shorted MIM capacitor with a wurtzite Al₀.₆₇Sc₀.₃₃N(0001) dielectric and Pt(111) electrodes, 8 cation planes thick, ordered alloy with zigzag chains of the rarer cation, fcc Pt strained to fit the film, single domain, with 1/3 O added for each outermost cation at its top interface, polarized away from the top interface, planes counted from the interface that the polarization points away from
functional: r2SCAN+rVV10
remark: not checked against measurements; an interface reacted
cation–anion polar displacement along the film normal in cation plane 1: 0.95 angstrom
cation–anion polar displacement along the film normal in cation plane 2: 0.54 angstrom
cation–anion polar displacement along the film normal in cation plane 3: 0.53 angstrom
cation–anion polar displacement along the film normal in cation plane 4: 0.53 angstrom
cation–anion polar displacement along the film normal in cation plane 5: 0.52 angstrom
cation–anion polar displacement along the film normal in cation plane 6: 0.52 angstrom

shorted MIM capacitor with a wurtzite Al₀.₆₇Sc₀.₃₃N(0001) dielectric and Mo(110) electrodes, 8 cation planes thick, ordered alloy with zigzag chains of the rarer cation, bcc Mo strained to fit the film, abrupt single-domain model, with 1/3 N removed for each outermost cation at its top interface, polarized toward the top interface, planes counted from the interface that the polarization points away from
functional: r2SCAN+rVV10
remark: not checked against measurements
cation–anion polar displacement along the film normal in cation plane 1: 0.53 angstrom
cation–anion polar displacement along the film normal in cation plane 2: 0.50 angstrom
cation–anion polar displacement along the film normal in cation plane 3: 0.51 angstrom
cation–anion polar displacement along the film normal in cation plane 4: 0.51 angstrom
cation–anion polar displacement along the film normal in cation plane 5: 0.51 angstrom
cation–anion polar displacement along the film normal in cation plane 6: 0.51 angstrom

slab of hexagonal wurtzite Zn₀.₆₇Mg₀.₃₃O(0001) in contact on both sides with the (0001) surface of short-circuited zirconium electrodes, 8 cation planes thick, ordered alloy with zigzag chains of the rarer cation, hcp Zr strained to fit the film, single domain, planes counted from the interface that the polarization points away from
functional: r2SCAN+rVV10
remark: not checked against measurements; an interface reacted
cation–anion polar displacement along the film normal in cation plane 1: 2.74 angstrom
cation–anion polar displacement along the film normal in cation plane 2: 0.64 angstrom
cation–anion polar displacement along the film normal in cation plane 3: 0.64 angstrom
cation–anion polar displacement along the film normal in cation plane 4: 0.63 angstrom
cation–anion polar displacement along the film normal in cation plane 5: 0.63 angstrom
cation–anion polar displacement along the film normal in cation plane 6: 0.62 angstrom